Compound, Space group, Case, Functional, Remark, Result
In2GaSb3, P2_1, "substitutional Al impurity at the Ga site, 1 in every 4 substituted", r2SCAN+D3(BJ)-ATM, -, calculated gap between filled and empty levels 0.153 eV
SrCaZr2O6, Pmn2_1, -, DFT-HSE06, doubtful: it includes the strain energy of another functional's geometry, energy of mixing from SrZrO3 and CaZrO3 in the Pnma structure 7.823 meV/atom
ZrTa3C4, R-3m, "neutral Ta-site vacancy (site 1 of 2), 32 atoms/cell", SCAN+rVV10, -, density of states within about 0.4 eV of the Fermi level 0.250 states/eV per atom
HfZr3Ir4Sb4, P-42m, -, PET-OMat-S (machine-learned potential), -, elastic Debye temperature 287.7 K
Hg2Zn2OF6, Fd-3m, "neutral Zn-site vacancy, 44 atoms per supercell, pure elements as reference", DFT-PBEsol, -, formation energy 6.79 eV
Co4Pt4Ni5Rh, Pm, -, DFT-PBEsol, -, mean distance from Ni to its 12 nearest neighbours 2.580 Å; mean distance from Rh to its 12 nearest neighbours 2.615 Å
CdSnS2, P4/mmm, "substitutional In impurity at the Sn site, 1 in every 8 substituted", rVV10, -, density of states within about 0.4 eV of the Fermi level 0.176 states/eV per atom
A15 V3Pd, Pm-3n, "Nb substituting for V, 1 in 24", rMS-RPBEl, doubtful: it includes the strain energy of another functional's geometry, substitution energy 0.19 eV
AgCu2VSe4, P-42m, "neutral Ag-site vacancy, 32 atoms/cell", DFT-HSE06, -, calculated widest gap near the Fermi level 1.644 eV; calculated gap between filled and empty levels 0.000 eV
Sc2RhPd, P4/mmm, "(110) facet, film thickness 4.5 Å", r2SCAN+SOC, doubtful: it includes the strain energy of another functional's geometry, surface energy 1.39 J/m2
Ca2PdAl3, P6_3/mmc, -, r2SCAN+SOC, doubtful: it includes the strain energy of another functional's geometry, formation energy -0.60 eV/atom
Hf3TiPd2, P4mm, "(110) surface, 4.6 Å film", DFT-r2SCAN, -, density of states within about 0.2 eV of the Fermi level 1.028 states/eV per atom
YAg8Al4, C2/m, -, DFT-r2SCAN, -, density of states within about 0.4 eV of the Fermi level 0.321 states/eV per atom
Zr5AgIn4, P4/mmm, "(110) facet, film thickness 8.8 Å", DFT-PBEsol, -, surface energy 1.49 J/m2
NbWMo6, P4/mmm, "neutral Mo-on-Nb antisite, 32 atoms/cell", DFT-r2SCAN, -, density of states within about 0.4 eV of the Fermi level 0.504 states/eV per atom
Hf5Ti2C7, C2/m, "neutral C-site vacancy (site 4 of 4), 42 atoms/cell", HSE12, -, density of states within about 0.4 eV of the Fermi level 0.103 states/eV per atom
Ca3Al2Si2, Immm, "(010) surface, 8.9 Å film", DFT-HSE06, doubtful: it includes the strain energy of another functional's geometry, surface energy 0.95 J/m2
ZrICl, C2/m, "substitutional Br impurity at the Cl site, x_Br = 8.33%", r2SCAN+D3(BJ), -, lattice constant a 14.90 Å; lattice constant b 3.578 Å; lattice constant c 6.406 Å; mean distance from the doped site to its 3 nearest neighbours 2.811 Å; change in volume per atom 0.656 %
WTi2Al3, Amm2, -, DFT-PBEsol, -, volume 15.4 Å³/atom
ordered InAs0.5Sb0.5, Pmc2_1, "(110) facet, film thickness 11.6 Å", DFT-r2SCAN, -, ionization energy 4.90 eV
Cu5Sn, Cmmm, "(100) facet, film thickness 5.7 Å", DFT-HSE06, -, density of states within about 0.2 eV of the Fermi level 0.281 states/eV per atom
MgVPd14, P4/mmm, "substitutional Ag impurity at the Pd site (site 1 of 5), 1 in every 28 substituted", DFT-PBEsol, doubtful, net spin moment of the cell 1.15 μB
Sr3Ni4Sb4, I-42m, "neutral Ni-site vacancy, 33 atoms per supercell, pure elements as reference", DFT-r2SCAN, -, formation energy 0.27 eV
InGa3AlP5, Imm2, "substitutional As impurity at the P site (site 3 of 5), x_As = 20%", TM, -, calculated widest gap near the Fermi level 1.225 eV; calculated gap between filled and empty levels 1.225 eV